{"formula": "niobium lead selenide NbPb4Se2", "sg": "P3m1", "xc": "r2SCAN+rVV10", "highest plasma frequency of any direction [eV]": 6.33, "difference between the highest and the lowest plasma frequency [eV]": 5.15}
{"formula": "Sc2NiAs", "sg": "Amm2", "xc": "r2SCAN", "volume [Å³ per atom]": 18}